| Formula | Case | Theory | Remark | Result |
|---|---|---|---|---|
| the reaction CH3C(C)CH3* → CH3C(C)CH2* + H* on Al/Ni-terminated NiAl(110) | - | harmonic transition-state theory on RPBE//rev-vdW-DF2 | the surface itself rearranges | log10 of the forward rate constant in s⁻¹ at 200 °C -1.5; log10 of the forward rate constant in s⁻¹ at 300 °C 0.7; log10 of the forward rate constant in s⁻¹ at 400 °C 2.3; log₁₀(k_−1/s⁻¹), reverse step, per site with θ = 1 for each reacting adsorbate, T = 300 °C 7.4 |
| the reaction cyclo[CH2CH2CH2CHCH]* → cyclo[CH2CH2CHCHCH]* + H* on Ru(0001) | - | harmonic transition-state theory on rev-vdW-DF2 | this method missed its lab check on barriers | log10 of the forward rate constant in s⁻¹ at 200 °C 11.8; log10 of the forward rate constant in s⁻¹ at 300 °C 12.0; log10 of the forward rate constant in s⁻¹ at 400 °C 12.2; log₁₀(k_−1/s⁻¹), reverse step, per site with θ = 1 for each reacting adsorbate, T = 300 °C 7.6; base-10 logarithm of the reactive sticking coefficient at 300 °C 0.0 |
| N₂H₄* dissociation to 2 NH₂* on the Rh(111) surface covered with 4.0 NH per nm² | cell cross-section 1.01 nm^2 | harmonic transition-state theory on optB88-vdW//rev-vdW-DF2 | the same calculation in rev-vdW-DF2 missed its lab check on clean surfaces' barriers | log10 of the forward rate constant in s⁻¹ at 200 °C 8.6; log10 of the forward rate constant in s⁻¹ at 300 °C 9.2; log10 of the forward rate constant in s⁻¹ at 400 °C 9.7; log₁₀(k_−1/s⁻¹), reverse step, per site with θ = 1 for each reacting adsorbate, T = 300 °C -0.4 |
| reaction Mo((CH3)3CN)2(N(CH3)2)2* → Mo((CH3)3CN)2(N(CH3)2)* + N(CH3)2* on Si-terminated hexagonal MoSi2(10-11) | - | harmonic transition-state theory on optB88-vdW//rev-vdW-DF2 | the same calculation in rev-vdW-DF2 missed its lab check on barriers | log10 of the forward rate constant in s⁻¹ at 200 °C 12.4; log10 of the forward rate constant in s⁻¹ at 300 °C 12.5; log10 of the forward rate constant in s⁻¹ at 400 °C 12.6; log₁₀(k_−1/s⁻¹), reverse step, per site with θ = 1 for each reacting adsorbate, T = 300 °C -2.5; base-10 logarithm of the reactive sticking coefficient at 300 °C 0.0 |